{"formula": "BaSrCaFeO6", "sg": "F-43m", "xc": "r2SCAN+rVV10", "density of states within about 0.2 eV of the Fermi level [states/eV per atom]": 0.362, "spin polarisation near the Fermi level [%]": -99.92, "largest spin moment on one atom [μB]": 2.448}
{"formula": "Lu3ScB8", "sg": "P6/mmm", "xc": "HISS", "elastic Debye temperature [K]": 724.4}
{"formula": "TiNbMoAl", "sg": "P4mm", "case": "under +3.6% shear between [001] and [110]", "xc": "HSE06", "lowest optical phonon at the zone centre (negative if imaginary) [cm⁻¹]": 150.1}
{"formula": "SeICl", "sg": "P1", "xc": "MS2", "calculated band gap [eV]": 1.27}
{"formula": "CoNiAg", "sg": "Imm2", "case": "constrained to the CoNiCu lattice", "xc": "PBEsol", "calculated band gap [eV]": 0.00}
{"formula": "RbScSe2", "sg": "P-3m1", "xc": "PBEsol", "volume [Å³ per atom]": 26.9}
{"formula": "ZrTiCo2Cu2In2", "sg": "P-4m2", "case": "(110)-plane biaxial strain: +1.6%", "xc": "PET-MAD-S 1.6 (machine-learned potential)", "lowest optical phonon at the zone centre (negative if imaginary) [cm⁻¹]": 49.71}
{"formula": "Cs2Sn2Br3Cl2I", "sg": "Amm2", "xc": "PBEsol", "volume [Å³ per atom]": 38.0}
{"formula": "Pt3Cu2", "sg": "R-3m", "case": "at 16 GPa", "xc": "MEAM (force field)", "lowest optical phonon at the zone centre (negative if imaginary) [cm⁻¹]": 50.91}
{"formula": "Sr2AuAs", "sg": "Fm-3m", "xc": "r2SCAN", "shear modulus (Hill average) [GPa]": 28.40, "Young's modulus (Hill average) [GPa]": 70.86, "elastic constant C11 [GPa]": 105.5, "elastic constant C12 [GPa]": 17.44, "elastic constant C44 [GPa]": 21.01}
{"formula": "SiSbSe3", "sg": "R-3", "xc": "MACE-MPA-0+D3(BJ) (machine-learned potential)", "bulk modulus [GPa]": 22}
{"formula": "In3GaP2Sb2", "sg": "R3m", "case": "(0001)-plane biaxial strain: +3.6%", "xc": "SG4", "density of states within about 0.2 eV of the Fermi level [states/eV per atom]": 0.047, "energy relative to the unstrained cell [meV/atom]": 23.73, "mean in-plane stress, positive in tension [GPa]": 3.579}
{"formula": "InGa5As6", "sg": "P3m1", "xc": "r2SCAN", "calculated band gap [eV]": 0.47}
{"formula": "MgAgAl", "sg": "Cmcm", "xc": "PBEsol", "formation energy [eV per atom]": -0.14}
{"formula": "Co2Zn2Ge", "sg": "P-3m1", "case": "under uniaxial strain of -2.4% in the [11-20] direction", "xc": "optPBE-vdW", "volume [Å³ per atom]": 13.8}
{"formula": "ZnHfN2", "sg": "I-42d", "case": "(001)-plane biaxial strain: +2.4%", "xc": "HSEsol", "calculated band gap [eV]": 3.22}